Calculated properties

Formula & Symmetry & System & Method & Mean density of states in a window of roughly ±0.2 eV centred on E_F [states/eV per atom] \\
\hline
TaMoNi6 & P-6m2, no. 187 & at 2.5 GPa & LAK & 0.621 \\